Simulation summary

According to GGA-PBE, NbSiC<sub>2</sub>(11-20) surface [#160] (4.8 Å slab) (remark: doubtful: it includes the strain energy of another functional's geometry) has a surface energy of 1.8 J/m².
At the GGA-PBEsol level, TiWAl6 [P4/mmm] shows a volume of 15 Å³ per atom.
At the PBE+D4 level, a neutral K-on-In antisite in KInTe2 [I4/mcm] (32-atom cell, from the pure elements) (remark: doubtful: it includes the strain energy of another functional's geometry) shows a defect formation energy of 1.2 eV.
According to AM05, an arsenic substitutional on selenium (As<sub>Se</sub>) in Sn<sub>4</sub>S<sub>5</sub>Se<sub>2</sub>Te [#8] (1 in every 4 substituted) (remark: doubtful) has a net spin moment of the cell of 0.285 μB and a largest spin moment on one atom of 0.065 μB.